| compound | symmetry | method | result |
|---|---|---|---|
| MgZr2Au6 | C2/m | r2SCAN | unscreened plasma energy of free electrons 3.69 eV; least unscreened plasma energy over polarisations 3.33 eV; lowest plasmon 11.70 eV; sunlight absorbed by an opaque piece 47 %; daylight through a 10 nm film 22 %; width of hyperbolic range 0.00 eV |
| C14H15FO3S | P-1 | r²SCAN+rVV10 shifted to the HSE06 gap | onset of direct absorption at 1 per μm 4.40 eV; calculated onset above band gap 0.04 eV; onset of direct absorption at 10 per μm 4.41 eV; direct absorption at 589 nm 0.00 per μm; efficiency of an ideal solar cell 0.5 μm thick by direct absorption 0.0 % |
| FrAlH4 | I41/amd | r2SCAN | volume 20 Å³ per atom |
| SrSb3 | C2/m | r²SCAN+rVV10 | plasma frequency 2.00 eV; rms Fermi velocity 5.56 ×10⁵ m/s; resistivity times mean free path 72.5 ×10⁻¹⁶ Ω m²; lowest plasma frequency 1.20 eV; highest plasma frequency 2.65 eV; resistivity times mean free path along best axis 45.3 ×10⁻¹⁶ Ω m² |